DFT results

formula; symmetry; system; method; remark; magnetic moment [μB/atom]
triclinic CrGeF6; P-1, triclinic; at the lattice parameters of CuGeF6; PBEsol; -; 0.5
orthorhombic FeC2; Pnnm, orthorhombic; at the lattice parameters of FeN2; AM05; -; 0.1
CoPdAu2In; P3m1; -; r2SCAN; not the ground state; 0.4
monoclinic AcCuF6; C2/m, monoclinic; P = 10 GPa; HISS; -; 0.0